DFT results

1. BiSbSe3 (Cc): PET-OMAD-S (machine-learned potential) (remark: doubtful: it relaxed to a cell whose proportions differ from the given one's by over 8%) lowest optical phonon at the zone centre (negative if imaginary) 35.97 cm⁻¹